BaMg3O4 [Pm-3m] / RPA@r²SCAN (remark: doubtful: the cell and its end members may not have kept one structure) / formation energy referenced to the Fm3̄m phases of MgO and BaO: 708.1 meV/atom
BaMgO₂ [No. 123] / RPA@r²SCAN (remark: doubtful: the cell and its end members may not have kept one structure) / formation energy referenced to the Fm3̄m phases of MgO and BaO: 672.5 meV/atom